{"compound": "RhCo₄", "space_group": "#166", "method": "PET-OMat-S (machine-learned potential)", "remark": "without LO-TO splitting", "highest zone-center phonon frequency [cm-1]": 260}
{"compound": "ordered ZnS₀.₂₅Se₀.₇₅", "space_group": "#121", "system": "uniaxial strain ε = +1% along [001]", "method": "r2SCAN", "remark": "without LO-TO splitting", "highest zone-center phonon frequency [cm-1]": 294}